* gas-phase silylation Pt(MeCp)(CH3)3 + SiHCl3 → Pt(SiCl3)(MeCp)(CH3)2 + CH4: r2SCAN-D4//ωB97X-D3(BJ) (remark: not checked against measurements) H(products) − H(reactants) at 298 K -152.3 kJ mol⁻¹
* bare monoclinic HfO2(-111), C atom (bonded to O and W, and to O of the surface) of intact adsorbed W(CO)6, coverage 0.76 per nm²: HSE06 ΔSCF on r2SCAN+rVV10 geometries (remark: its lab check passed, but had no case like this; less sure, as electrons probably drifted into a level that the hole pulls down) E_B(C 1s) (adsorbate-free surface E_vac = 0, calibrated to one experimental line) 292.60 eV